MACE-MPA-0 (machine-learned potential) gives ZnInAsSe in R3m (-1% biaxial strain in the (0001) plane) an E_strained − E_unstrained of 1.830 meV atom⁻¹ and an average in-plane normal stress (+ tensile, − compressive) of -1.105 GPa.
r²SCAN+D3(BJ) gives Mg₂Al₂S₃Te₂ in No. 164 ((0001) biaxial strain, ε = -2.4%) a lowest optical phonon frequency at Γ (imaginary shown as negative) of 31.76 cm-1.
r²SCAN+SOC predicts that TiIrPt₂ in No. 123 has a volume per atom of 14.7 Å³ per atom.
r2SCAN predicts that Ca5Ga in P4/mmm has a phonon-limited basal-plane resistivity at 300 K of 20.49 uOhm cm, a phonon-limited resistivity along the c axis at 300 K of 17.24 uOhm cm, an electron-phonon coupling strength λ of 0.210 and an electronic MFP λ_e (T = 300 K) of 13.48 nm.